{"formula": "Au₃NbTe₄", "sg": "#215", "case": "gold-site barium, in the growth that favours it most", "xc": "r2SCAN+rVV10 with HSE06 band edges", "formation energy with Fermi level in mid gap [eV]": 2.56}